| compound | space group | case | functional | isotropic surface stress f (tensile positive) [N/m] |
|---|---|---|---|---|
| MoSi2-type Ti2Pd | I4/mmm | (103) surface, ending in Ti2Pd over Ti2Pd | r²SCAN | 1.8 |
| monoclinic CaBa5Te6 | C2/m | (131)-oriented surface, outermost layer Te, subsurface Ba5CaTe4 | r2SCAN+rVV10 | 0.5 |
| LaSn | Cmcm | (010) surface, ending in La over Sn | r²SCAN | 0.8 |
| orthorhombic IrMn5 | Cmmm | (131)-oriented surface, outermost layer IrMn5, subsurface IrMn5 | r²SCAN | 0.7 |